Calculated properties

| compound | space group | system | method | remark | result |
|---|---|---|---|---|---|
| a regular Si atom (as a self-trapping site) near the interface of SiO2 on Si(001) (model 4) | - | 2.9 Å into the amorphous SiO2 from interface 1, at a site bonded to 4 O | HISS | one site in one model; shallow levels aren't counted | stable charge across the gap of Si 0.00 e |
| zinc blende SiGe | - | Ag at the Si position (AgSi), ordered alloy, total magnetic moment 2 μB for q = -1 and 1 μB for q = -2 | r2SCAN meta-GGA | the spin is unsure; such values missed their lab check | emission width at 0 K (hole capture at charge -2) 0.06 eV |
| β-Si3N4(0001) with 6.0 NH2 and 6.0 NH per nm², then modified (NH2 replaced by Br: 0.7 per nm²) | - | recoil ejection of Br from the surface, PKA: Br with 1 Br–Si bond to the surface, depth from topmost atom: 0.28 Å, E_PKA = 6.064 eV, direction: outward normal, cell: 1.50 nm², temperature: 0 K, one trajectory | r2SCAN molecular dynamics | - | greatest force pulling the Br back 1.81 eV/Å; rise of the Br at the greatest force 0.71 Å; angle of its flight from the normal (as the Br comes clear) 6 degrees; kinetic energy of its lateral motion (as the Br comes clear) 0.03 eV; kinetic energy of the slab (as the Br comes clear) 0.24 eV; largest displacement in the slab (as the Br comes clear) 0.30 Å |
| hydroxylated anatase TiO2(001) with 4.7 terminal OH/nm² | - | reaction O-H* + O-Ti(OEt)3* → (O)2Ti(OEt)2* + EtOH (later ligand exchange; following O-H* + Ti(OEt)4 → O-Ti(OEt)3* + EtOH; the grafted Ti is bonded to one O and one OH of the surface), 1.28 nm² slab cell | r2SCAN+rVV10 | - | Bader charge of the reacting H atom at the transition state 0.62 e |
| Ti | P63/mmc | free-standing wire, 0.42 nm across and running along [10-10],, 4 atoms per period | RPBE on rescaled r2SCAN geometries | this method missed its lab check on elements' work functions | work function 3.12 eV |
| interstitially incorporated La in amorphous In2O3 | - | E_F at midgap | r2SCAN meta-GGA | not checked against measurements; a learned potential made the glass | most stable charge state 3 e |
| reaction TaI5* + H* → TaI4* + HI* on Al-terminated Al3Ta(110) precovered with 17.2 H per nm² | - | simulation cell of 1.4 nm² in the surface plane | harmonic transition-state theory on RPBE//rev-vdW-DF2 | the surface itself rearranges; it may split as it lands; the barrier may be too high, as the path starts above the reactants' lowest state; the layer rearranges into a higher form than its reference, and a lower one may exist; the search may have missed a lower arrangement of the layer; may include a further rebuilding of the surface; the path's real top is probably higher; only an estimate, as no saddle converged; may be too fast, as any rise to the separated fragments isn't counted | log10 of the forward rate constant in s⁻¹ (200 °C, per site at unit coverages) -21.1; log10 of the forward rate constant in s⁻¹ (300 °C, per site at unit coverages) -15.1; log10 of the forward rate constant in s⁻¹ (400 °C, per site at unit coverages) -10.8 |
| amorphous indium gallium zinc oxide with an atomic ratio of In:Ga:Zn = 1:4:1 | - | Ga atom (neighbours O at 1.77, 1.87 and 1.90 Å; H at 1.74 Å; nearest metal Ga at 3.15 Å; 1.74 Å from the defect) at an O vacancy holding one H (charge +1; as H on metal; the missing O was bonded to 1 In and 2 Ga; nearest metals Ga at 1.8 Å, Ga at 1.9 Å, In at 2.4 Å, Ga at 3.2 Å and Ga at 3.5 Å) | r2SCAN meta-GGA | not checked against measurements; a learned potential made the glass; without the cell's charged background, about 0.2 eV higher per unit of positive charge; with the core hole its sign may differ | initial-state Ga 1s binding-energy shift (relative to its element's mean in the defect-free film) 0.59 eV; initial-state Ga 1s binding-energy shift (relative to the same atom without the defect) 0.61 eV |
| monoclinic HfO2 | - | Y–Cu defect pair (Y_Hf–Cu_i), charge -1, spin 1/2, about C1 symmetry, nucleus: Hf with 7 O at 2.02 to 2.32 Å and 1 Cu at 2.57 Å, 2.57 Å from the atom with the most spin | PBEsol on HSE06 geometries | this charge is never the stable one | net spin on the atom (in its Voronoi cell) 0.126 electrons |
| Ge dangling bond backed by Si_2Ge, with added F, in the interface region of SiO2 on a strain-relaxed Si0.5Ge0.5(001) substrate | - | distance from interface 1 into the Si0.5Ge0.5: 0.9 Å | HSE06 hybrid DFT | one site in one model; one charge is only metastable; a lower structure may be missing; the passivant doesn't stay bonded at the defect; the defect moves or rebonds away from this site; this method missed its lab check | transition level above valence band of Si0.5Ge0.5 (0/-1) 1.55 eV; transition level above valence band of Si0.5Ge0.5 (0/-2) 1.36 eV; transition level above valence band of Si0.5Ge0.5 (-1/-2) 1.17 eV |
| the reaction acac* + CH3OH* → Hacac* + CH3O* on Ir(100) | - | Hacac: acetylacetone (enol), acac: acetylacetonate | harmonic transition-state theory on rev-vdW-DF2 | this method missed its lab check on barriers; close to its periodic image, so may depend on the cell's size | log10 of the forward rate constant in s⁻¹ (200 °C, per site at unit coverages) 7.9; log10 of the forward rate constant in s⁻¹ (300 °C, per site at unit coverages) 8.5; log10 of the forward rate constant in s⁻¹ (400 °C, per site at unit coverages) 8.9; log10 of the backward rate constant in s⁻¹ (300 °C, per site at unit coverages) 6.6 |
| bare r-GeO2(110) (r = rutile) | - | reaction Ge(hfac)4* + 4 H* (on O) → Ge vacancy holding 4 H + Ge(hfac)4(g) at a top Ge atom (originally bonded to 5 O), lateral cell area of 1.43 nm² | r2SCAN+rVV10 | not checked against measurements; a state may be metastable; crowded by its periodic images; sensitive to the slab's thickness | desorption energy of the etch product 2.31 eV |
| N_O near the SiO2/Al0.25Ga0.75N polar-face interfaces | - | 1.3 Å deep in a-SiO2 beyond interface no. 1 (metal-polar Al0.25Ga0.75N(0001)), 1 Ga and 2 Si around the site | HSE06 hybrid DFT | one site in one model | net spin moment (charge state +1) 0.00 μB; length of the N atom's shortest bond, to O (charge state +1) 1.567 Å; intrinsic atomic orbital (IAO) charge of the N atom (charge state +1) -0.57 e |
| [Pb(C4H5O6)(H2O)4]⁺ in aqueous solution | - | roughly square pyramidal, singlet, ligand bound by 1 carboxyl O, protonated at alcohol O ×2 and carboxyl O; ligand, in any protonation state: L-tartrate | B3LYP-D4/C-PCM with no outer waters | - | O-H bond length of the most positive H 0.981 Å; zero-point energy 526.4 kJ/mol; coordination number of Pb 5 |
| 4H-SiC | P63mc | Mg–O defect pair (Mg_Si–O_i), 4H polytype, charge -1, spin 1/2, on the quasi-cubic site of Si, about Cs symmetry, nucleus: Si with 4 C at 1.81 to 1.88 Å, 1.81 Å from the atom with the most spin, mean of 2 alike | HSE06 hybrid DFT | the isotropic part lacks core polarization | isotropic ²⁹Si hyperfine coupling a 32.3 MHz; axial ²⁹Si hyperfine coupling b (A∥ = a + 2b) 0.84 MHz |
| amorphous In-Ga oxide (In:Ga = 3:1) | - | O atom (neighbours In at 2.07 Å (which has 6 O), In at 2.10 Å (4 O), In at 2.11 Å (5 O); 2.62 Å from the defect) at an O vacancy holding one H (charge -1; as H on metal; the missing O was bonded to 4 In; nearest metals In at 1.7 Å, In at 2.3 Å, In at 2.4 Å, In at 2.7 Å and In at 3.2 Å) | r2SCAN meta-GGA | such values missed their lab check; a learned potential made the glass; it may ionize in a larger cell; metals trap two of the electrons, and in HSE06 such forms are almost never as stable as charge +1 | quadrupole coupling C_Q of ¹⁷O 4.18 MHz; field-gradient asymmetry η 0.63 |